Calculated properties

| formula | symmetry | system | theory | remark | result |
|---|---|---|---|---|---|
| BeAl2Ge2As4 | P-4 | - | r2SCAN+rVV10 | - | average volume per atom 21 A^3/atom |
| (12-38)-oriented CsRb2TlAt4 surface | R-3m | - | r2SCAN+rVV10 | - | surface energy σ 0.2 J/m^2 |
| Sr3Er2Ru12O36 | P-3m1 | - | HSE06 | 4f levels left out | computed band gap Eg 2.2 eV |
| ErCrCoSi2 | P4/nmm | (211) surface | r2SCAN | perhaps lowered by a distortion | surface energy σ 1.9 J/m^2 |
| HoCrCoSi2 | P4/nmm | - | r2SCAN | 4f moments left out | site magnetic moment (max.) 2.77 μB; volume magnetization μ0M 0.00 T; absolute value of the spin polarization at EF 0.00 %; energy change from FM to the most stable non-FM ordering -337 meV per magnetic atom |
| AgTiO2 | C2/m | - | r2SCAN+U | - | heat of formation -2.4 eV per atom |
| NbAuSn2 | P21/m | - | r2SCAN | - | magnetization M 0.0 μ_B/atom |
| CuGa2RhS5 | Pm | - | r2SCAN+rVV10 | - | density ρ 4.54 g/cc; ΔE vs. competing phases 0 meV per atom; energy of cohesion 4.21 eV per atom |
| TiP2S6 | Fdd2 | - | r2SCAN | - | density ρ 2.12 g/cc; ΔE vs. competing phases -46 meV per atom; energy of cohesion 3.94 eV per atom |
| Ba2Fe2O5 | Ama2 | - | HSE06 | - | average volume per atom 15 A^3/atom |
| Al2VSi2O8 | P-3 | - | r2SCAN+U | - | computed band gap Eg 2.9 eV |
| SrCr4N4 | I4/m | - | r2SCAN | - | computed band gap Eg 0.0 eV |
| NiVF4 | P-421m | - | r2SCAN+U | - | density ρ 4.36 g/cc; ΔE vs. competing phases 53 meV per atom |
| Ni4BeSi7 | P-43m | - | r2SCAN | - | magnetization M 0.0 μ_B/atom |
| Heusler Pd2MnAl | - | - | r2SCAN | the magnetic order is undecided | magnetization M 1.1 μ_B/atom |
| (-111)-oriented Hg3AuSi2OF13 surface | P1 | - | r2SCAN | perhaps lowered by a distortion | surface energy σ 0.3 J/m^2 |
| Ti2OsO6 | P21/c | - | r2SCAN+U | - | heat of formation -2.6 eV per atom |
| Ge2Se5 | P21/c | - | r2SCAN+rVV10 | - | magnetization M 0.0 μ_B/atom |
| MnRh2O5H | P63/mmc | - | r2SCAN, by a search for non-collinear orders | - | net magnetic moment (non-collinear calculation) 0.00 μB per formula unit |
| CaTi5Ag | P21/m | - | r2SCAN | - | density ρ 4.68 g/cc; ΔE vs. competing phases 109 meV per atom; energy of cohesion 4.03 eV per atom; Fermi-level density of states 0.78 per eV per atom |
| (001)-oriented Ti2CrGa5 surface | P4/mmm | - | r2SCAN | - | surface energy σ 1.4 J/m^2 |
| LiBe4BN4 | R-3m | - | r2SCAN | - | shear modulus G 55 GPa; Young's modulus E 147 GPa |
| CuFeNbO6 | P21 | - | r2SCAN+U | - | average volume per atom 12 A^3/atom |
| BaY3Si2 | Imm2 | - | r2SCAN | - | heat of formation -0.4 eV per atom |
| YZrNi2Si2 | P-6m2 | - | r2SCAN | - | magnetization M 0.0 μ_B/atom |
| Ge3Sb16Se30 | P3m1 | - | r2SCAN+rVV10 | - | average volume per atom 34 A^3/atom |
| (20-23)-oriented ordered CrTe0.5Se0.5 surface | P-6m2 | - | r2SCAN | - | surface energy σ 0.5 J/m^2 |
| FeScGeSe5 | P-1 | - | r2SCAN+rVV10 | - | average volume per atom 23 A^3/atom |
| (101)-oriented FePd2Ga7 surface | I4/mmm | - | r2SCAN | - | surface energy σ 1.0 J/m^2 |
| Sr2Co2ScN3 | P2/m | - | r2SCAN | - | density ρ 4.89 g/cc; ΔE vs. competing phases 89 meV per atom; energy of cohesion 4.83 eV per atom; Fermi-level density of states 0.03 per eV per atom |
| Sr3Cu2O4 | C2/m | - | r2SCAN | - | computed smallest valence-to-conduction band separation at the same k-point 2.64 eV |
| LiSr3Ni2N3 | Cccm | - | r2SCAN | - | bulk modulus B0 77 GPa |